{"formula": "Si-site vacancy close to the interface of a HfO2/SiO2 bilayer on Si(110)", "case": "4.4 Å into the Si from interface 4, the lower (110) face of Si against SiO2, at a site bonded to 4 Si", "xc": "hybrid DFT (HSE06)", "remark": "one site in one model; shallow levels aren't counted; a nearby site is lower; a lower state of another sort isn't counted; a broken-symmetry spin state", "stable charge with the Fermi level at the VBM of Si [e]": 1, "stable charge with the Fermi level at the CBM of Si [e]": -2}
{"formula": "copper substituting for silicon with added hydrogen close to the interface between SiO2 and Si(001)", "case": "3.6 Å from interface 1 on the Si side", "xc": "hybrid DFT (HSE06)", "remark": "one site in one model; shallow levels aren't counted", "stable charge with the Fermi level at the VBM of Si [e]": 0.00, "stable charge with the Fermi level at the CBM of Si [e]": -1}